{"formula": "SnMo4V", "sg": "Cmmm, orthorhombic", "xc": "DFT (PBEsol)", "heat of formation [eV/atom]": 0.1}